Simulation summary

compound & system & theory & remark & result \\
\hline
amorphous In-Zn oxide (In:Zn = 1:5) & Zn atom (bonded to 3 O and 1 H; to 3 O without the defect; 1.66 Å from the defect) at interstitial H (charge -1; as H on metal; nearest metals Zn at 1.6 Å, Zn at 1.7 Å, Zn at 2.4 Å, Zn at 2.5 Å and In at 3.1 Å) & r2SCAN meta-GGA & such values missed their lab check; a learned potential made the glass; usually not the lowest form at this charge & ⁶⁷Zn quadrupole coupling constant (C_Q) 29.5 MHz; quadrupolar asymmetry parameter η_Q 0.54 \\
amorphous phase of In-Ga-Zn-O with 2:1:3 cation stoichiometry & Zn atom (bonded to 4 O; 4.00 Å from the defect) at an O vacancy (charge 0; the missing O was bonded to 1 In and 2 Zn; nearest metals Zn at 1.2 Å, In at 1.8 Å, Zn at 2.5 Å, Zn at 3.3 Å and Zn at 3.3 Å) & HSE06 on r2SCAN geometries & such values missed their lab check; a learned potential made the glass & ⁶⁷Zn quadrupole coupling constant (C_Q) -10.5 MHz \\
amorphous Ga-Zn oxide (Ga:Zn = 1:5) & Zn atom (bonded to 4 O; 3.03 Å from the defect) at interstitial H (charge -1; as H on metal; nearest metals Zn at 1.7 Å, Ga at 1.8 Å, Zn at 2.2 Å, Zn at 3.0 Å and Zn at 3.1 Å) & r2SCAN meta-GGA & such values missed their lab check; a learned potential made the glass; usually not the lowest form at this charge & ⁶⁷Zn quadrupole coupling constant (C_Q) 14.2 MHz; quadrupolar asymmetry parameter η_Q 0.54 \\